Crystal & Space group & System & Theory & ¹⁷O isotropic hyperfine coupling constant [MHz] & A$_{dip}$(¹⁷O) (A∥ = A$_{iso}$ + 2A_dip) [MHz] & ¹⁷O quadrupole coupling constant [MHz] & net spin within the atom's Voronoi cell [electrons] \\
\hline
α-Al2O3 & R-3c & Mg on Al's site next to Zn on Al's site, charge +1, spin 3/2, about C1 symmetry, nucleus: O with 2 Al at 1.85 to 1.93 Å, 1 Mg at 1.95 Å and 1 Zn at 1.98 Å, 4.2 Å from the atom with the most spin & PBEsol on HSE06 geometries & -7.85 & -12.3 & -4.81 & 0.285 \\